Computed values

* wurtzite ZnS with Mg on 8.33% of the cation sites, stress-free, one quasi-random Zn44Mg4S48 cell: r²SCAN+rVV10 (remark: not checked against measurements) lattice constant a 3.809 Å, c-axis lattice constant 6.246 Å